First-principles data

PBEsol gives Ga3BAs4 (R3m) a min. optical phonon freq. at Γ (imag. as negative) of 51.06 cm⁻¹.